Calculated properties

Calculations on Fe<sub>2</sub>Al<sub>3</sub> in P-3m1 with PET-OMat-S (machine-learned potential) (remark: not the ground state; without LO-TO splitting) yield a top zone-centre optical mode of 393 1/cm.

With PBEsol, we obtain for Li<sub>2</sub>Be<sub>2</sub>PSb in P4mm a harmonic mean of the directional hole effective masses of 0.271 m0, a Voigt–Reuss–Hill shear modulus of 26.64 GPa, a VRH-averaged elastic modulus E of 68.48 GPa, an elastic stiffness c11 of 145.7 GPa and an elastic stiffness c12 of 5.81 GPa.

With r2SCAN, we obtain for Li3AgIn2Cl6 in C2 a harmonic mean of the directional hole effective masses of 1.027 m0 and a largest normal-mode wavenumber at the simulation cell's Brillouin-zone center of 359.8 1/cm.

Calculations on Hf4C3N in P4/mmm with PET-MAD-S 1.6 (machine-learned potential) (remark: without LO-TO splitting) yield a top zone-centre optical mode of 600 1/cm.

With PBEsol+DMFT, we obtain for Zr<sub>2</sub>VAl<sub>3</sub> in R-3m a long-time d-shell moment in the paramagnet (maximum over sites) of 0.930 Bohr magnetons, a largest unscreened (instantaneous) d-shell local moment of 2.147 Bohr magnetons and a QP mass enhancement of 1.432.

Calculations on hcp silver with r2SCAN yield an electronic DOS in a window of about ±0.4 eV centered on the Fermi energy of 0.275 states/eV per atom and a largest normal-mode wavenumber at the simulation cell's Brillouin-zone center of 166.1 1/cm.

Calculations on Ag<sub>2</sub>BiGaO<sub>4</sub> in P-3m1 with MACE-MPA-0 (machine-learned potential) yield an elastic stiffness c44 of 15.00 GPa, a Poisson's ratio ν<sub>H</sub> in the Hill approximation of 0.391, a polycrystalline longitudinal elastic wave velocity v<sub>l</sub> of 4.114 km/s, a polycrystalline transverse sound velocity of 1.738 km/s and a Θ<sub>D</sub> (elastic) of 234.7 K.

With LDA, we obtain for monoclinic InAlGa2Se6 in Cm, monoclinic an electron effective mass of 0.16 m0.